Ca4Bi2O (I4/mmm) by HSE → calculated smallest direct gap 1.763 eV